| formula | system | theory | remark | result |
|---|---|---|---|---|
| H-covered Si(001)-2×1, strained by +3.0% in its plane | neutral Al atom on Si's site, 2.51 nm² cell | r2SCAN+rVV10 | - | average aluminum–host bond length in the first atomic layer of the surface 2.53 Å; ⟨d(Al–host)⟩ for Al in atomic layer 2 2.48 Å; mean length of the Al atom's bonds to the host (in the third atomic layer (between the dimer rows)) 2.48 Å; mean length of the Al atom's bonds to the host (in the third atomic layer (under a dimer row)) 2.45 Å; mean length of the Al atom's bonds to the host (in the fourth atomic layer (between the dimer rows)) 2.47 Å; mean length of the Al atom's bonds to the host (in the fourth atomic layer (under a dimer row)) 2.43 Å |
| clean mixed-dimer InP(001)-(2×4) surface | neutral Al atom on In's site, in-plane supercell area 2.77 nm² | r2SCAN+rVV10 | - | average aluminum–host bond length in the first atomic layer of the surface 2.58 Å; mean length of the Al atom's bonds to the host (in the second atomic layer (a fourfold site next to one cation)) 2.52 Å; mean length of the Al atom's bonds to the host (in the second atomic layer (a fourfold site next to two cations)) 2.57 Å; mean length of the Al atom's bonds to the host (in the second atomic layer (a threefold site next to one cation)) 2.48 Å; mean length of the Al atom's bonds to the host (in the fourth atomic layer) 2.38 Å; average bond length between an Al atom in the sixth atomic layer and its host neighbors 2.39 Å |
| clean Si(001)-(2×1) surface with Sb as the topmost atomic layer | neutral Al atom on Si's site, in-plane supercell area 2.36 nm² | r2SCAN+rVV10 | - | ⟨d(Al–host)⟩ for Al in atomic layer 2 2.57 Å; mean length of the Al atom's bonds to the host (in the third atomic layer (between the dimer rows)) 2.46 Å; mean length of the Al atom's bonds to the host (in the fourth atomic layer (between the dimer rows)) 2.45 Å; mean length of the Al atom's bonds to the host (in the fourth atomic layer (under a dimer row)) 2.41 Å; average bond length between an Al atom in the sixth atomic layer and its host neighbors 2.42 Å; mean length of the Al atom's bonds to the host (in the ninth atomic layer) 2.42 Å |
| adsorbate-free GaAs(110) | reaction Al (adatom) + Ga (top layer) → Al (top layer) + Ga (adatom) (incorporation of an adatom), in-plane supercell area 1.35 nm² | r2SCAN+rVV10 | includes a rearrangement of the surface | mean adatom–host bond distance for aluminum 2.74 Å; mean bond length ⟨d(Al–host)⟩ for Al in the first surface layer 2.54 Å |
| H-covered 4H-SiC(0001) | neutral Al atom on Si's site, 0.98 nm² cell | r2SCAN+rVV10 | - | average aluminum–host bond length in the first atomic layer of the surface 2.01 Å; d_mean of the Al–host bonds, Al in the 3rd atomic layer 1.99 Å; mean length of the Al atom's bonds to the host (in the fifth atomic layer) 1.98 Å; mean length of the Al atom's bonds to the host (in the top atomic layer, without that site's H) 2.40 Å |